DFT results

At the r²SCAN level, TaPt6In (space group P4/mmm) shows a bare plasma frequency ωpl of 1.89 eV, a root-mean-square Fermi velocity of 3.81 ×10⁵ m/s, a figure of merit ρ0λ of 62.2 ×10⁻¹⁶ Ω m², a minimum plasma frequency of 1.80 eV, a highest plasma frequency ωp in any direction of 2.05 eV and a resistivity scaling figure of merit ρλ for the best axis of 50.9 ×10⁻¹⁶ Ω m².
At the r²SCAN level, Ca2PdGa3 (space group Fmmm) shows a bare plasma frequency ωpl of 5.01 eV, a root-mean-square Fermi velocity of 6.73 ×10⁵ m/s, a figure of merit ρ0λ of 14.4 ×10⁻¹⁶ Ω m², a minimum plasma frequency of 4.37 eV, a highest plasma frequency ωp in any direction of 6.07 eV and a resistivity scaling figure of merit ρλ for the best axis of 10.5 ×10⁻¹⁶ Ω m².
At the r²SCAN level, MgZn4In (space group F-43m) shows a bare plasma frequency ωpl of 8.41 eV, a root-mean-square Fermi velocity of 11.8 ×10⁵ m/s and a figure of merit ρ0λ of 8.66 ×10⁻¹⁶ Ω m².
At the r²SCAN level, LaMgGa2 (space group Pnma) shows a bare plasma frequency ωpl of 2.67 eV, a root-mean-square Fermi velocity of 3.90 ×10⁵ m/s, a figure of merit ρ0λ of 29.6 ×10⁻¹⁶ Ω m², a minimum plasma frequency of 2.39 eV, a highest plasma frequency ωp in any direction of 3.07 eV and a resistivity scaling figure of merit ρλ for the best axis of 21.8 ×10⁻¹⁶ Ω m².
At the r²SCAN level, Cu6Ag (space group I4/mmm) shows a bare plasma frequency ωpl of 8.47 eV, a root-mean-square Fermi velocity of 11.0 ×10⁵ m/s, a figure of merit ρ0λ of 7.75 ×10⁻¹⁶ Ω m², a minimum plasma frequency of 8.22 eV, a highest plasma frequency ωp in any direction of 8.95 eV and a resistivity scaling figure of merit ρλ for the best axis of 7.55 ×10⁻¹⁶ Ω m².
According to r²SCAN, Y6Rh5Cu (space group Cmmm) has a bare plasma frequency ωpl of 4.14 eV, a root-mean-square Fermi velocity of 5.00 ×10⁵ m/s, a figure of merit ρ0λ of 15.7 ×10⁻¹⁶ Ω m², a minimum plasma frequency of 3.85 eV, a highest plasma frequency ωp in any direction of 4.39 eV and a resistivity scaling figure of merit ρλ for the best axis of 14.4 ×10⁻¹⁶ Ω m².
According to r²SCAN, MgTiCo2 (space group P4/mmm) has a bare plasma frequency ωpl of 3.75 eV, a root-mean-square Fermi velocity of 5.34 ×10⁵ m/s, a figure of merit ρ0λ of 19.3 ×10⁻¹⁶ Ω m², a minimum plasma frequency of 2.19 eV, a highest plasma frequency ωp in any direction of 4.32 eV and a resistivity scaling figure of merit ρλ for the best axis of 14.8 ×10⁻¹⁶ Ω m².
According to r²SCAN, Ni3Cu4Zn2 (space group C2/m) has a bare plasma frequency ωpl of 6.00 eV, a root-mean-square Fermi velocity of 5.63 ×10⁵ m/s, a figure of merit ρ0λ of 8.09 ×10⁻¹⁶ Ω m², a minimum plasma frequency of 5.89 eV, a highest plasma frequency ωp in any direction of 6.12 eV and a resistivity scaling figure of merit ρλ for the best axis of 7.49 ×10⁻¹⁶ Ω m².